splitting of surface-bound HCOOH into surface-bound CHOH and O on the rhodium (211) surface already carrying 1.7 ethylcyclopentadienyl ligands per square nanometer, supercell area of 1.78 nm² / harmonic transition-state theory on optB88-vdW//rev-vdW-DF2 (remark: the same calculation in rev-vdW-DF2 missed its lab check on clean surfaces' barriers) / log10 of the rate constant of the forward reaction in s⁻¹ at 200 °C: 3.2 / log10 of the rate constant of the forward reaction in s⁻¹ at 300 °C: 4.7 / log10 of the rate constant of the forward reaction in s⁻¹ at 400 °C: 5.7 / log10(k_rev/s⁻¹) at 300 °C, per site at unit coverages: 2.1
the reaction Si2Cl6* → 2 SiCl3* on Si-terminated NbSi2(10-12) precovered with 3.9 Si per nm², 1.53 nm² cell / harmonic transition-state theory on RPBE//rev-vdW-DF2 (remark: the search may have missed a lower arrangement of the layer; DFT didn't follow the whole path; the reactant is unbound in this method, so this means little) / log10 of the rate constant of the forward reaction in s⁻¹ at 200 °C: 5.8 / log10 of the rate constant of the forward reaction in s⁻¹ at 300 °C: 6.9 / log10 of the rate constant of the forward reaction in s⁻¹ at 400 °C: 7.7
reaction Ni(cyclo[C(CHCH3)CHCHCHCH])* → Ni* + cyclo[C(CHCH3)CHCHCHCH]* on Ni/Si-terminated NiSi(010) (axes b < a < c) / harmonic transition-state theory on rev-vdW-DF2 (remark: this method missed its lab check on barriers; a bond is so stretched that an adsorbate may be little more than its pieces; the barrier may be far too high, as the path may not begin at the reactant's lowest pose; the path may not begin at the reactant's pose) / log10 of the rate constant of the forward reaction in s⁻¹ at 200 °C: 3.1 / log10 of the rate constant of the forward reaction in s⁻¹ at 300 °C: 4.7 / log10 of the rate constant of the forward reaction in s⁻¹ at 400 °C: 5.9
elementary step Ir(CH2CHCH2)* → CH2CHCH2* + Ir* on an Si-terminated IrSi(011) slab (lattice setting b < a < c) carrying 15.3 preadsorbed Si per nm², supercell area of 1.57 nm² / harmonic transition-state theory on r2SCAN+rVV10//rev-vdW-DF2 (remark: the same calculation in rev-vdW-DF2 missed its lab check on clean surfaces' barriers; the surface itself rearranges; an adsorbed state may be short-lived; the layer is metastable; no saddle was found on the path) / log10 of the rate constant of the forward reaction in s⁻¹ at 200 °C: 6.9 / log10 of the rate constant of the forward reaction in s⁻¹ at 300 °C: 8.3 / log10 of the rate constant of the forward reaction in s⁻¹ at 400 °C: 9.3 / log10(k_rev/s⁻¹) at 300 °C, per site at unit coverages: 11.8
reaction Ni(CH2CHCH2)(Cp)* → Ni(cyclo[CCHCHCHCH])(CH2CHCH2)* + H* on Al/Ni-terminated NiAl(110) precovered with 10.7 H per nm², supercell area of 0.94 nm² / harmonic transition-state theory on RPBE//rev-vdW-DF2 (remark: may be too fast, as any rise to the separated fragments isn't counted; the reactant is unbound in this method, so this means little) / log10 of the rate constant of the forward reaction in s⁻¹ at 200 °C: -2.5 / log10 of the rate constant of the forward reaction in s⁻¹ at 300 °C: 0.0 / log10 of the rate constant of the forward reaction in s⁻¹ at 400 °C: 1.8
Si3H8* → SiH3SiH2SiH2* + H* on the Si-terminated NiSi2(111) surface with 1.7 PF3/nm² preadsorbed, supercell area of 1.15 nm² / harmonic transition-state theory on RPBE//rev-vdW-DF2 (remark: only an estimate, as no saddle converged; the reactant is unbound in this method, so this means little) / log10 of the rate constant of the forward reaction in s⁻¹ at 200 °C: 5.6 / log10 of the rate constant of the forward reaction in s⁻¹ at 300 °C: 6.7 / log10 of the rate constant of the forward reaction in s⁻¹ at 400 °C: 7.6
the reaction MoF5* + SiCl3* → MoF4* + SiCl3F* on Mo/Si-terminated tetragonal MoSi2(110) / harmonic transition-state theory on rev-vdW-DF2 (remark: this method missed its lab check on barriers) / log₁₀(k1/s⁻¹), forward step, per site with θ = 1 for each adsorbed reactant, T = 200 °C: 4.6 / log₁₀(k1/s⁻¹), forward step, per site with θ = 1 for each adsorbed reactant, T = 300 °C: 6.2 / log₁₀(k1/s⁻¹), forward step, per site with θ = 1 for each adsorbed reactant, T = 400 °C: 7.2 / log10(k_rev/s⁻¹) at 300 °C, per site at unit coverages: -2.8
Br loss from SiBrN(CH3)2* to give SiN(CH3)2* and Br* on the Si-terminated (210) facet of HfSi (axis convention b < c < a) / harmonic transition-state theory on rev-vdW-DF2 (remark: this method missed its lab check on barriers) / log10 of the rate constant of the forward reaction in s⁻¹ at 200 °C: 12.2 / log10 of the rate constant of the forward reaction in s⁻¹ at 300 °C: 12.3 / log10 of the rate constant of the forward reaction in s⁻¹ at 400 °C: 12.4 / log10(k_rev/s⁻¹) at 300 °C, per site at unit coverages: 9.9